{"compound": "cubic diamond (C)", "system": "tungsten interstitial, neutral", "method": "HSE06 hybrid DFT", "remark": "from a small supercell, whose images affect the defect strongly", "on-site force constant of W along the softest direction [eV/Å²]": 67.5, "on-site force constant of W along the intermediate principal axis [eV/Å²]": 77.6, "on-site IFC of W (stiffest axis) [eV/Å²]": 88.8}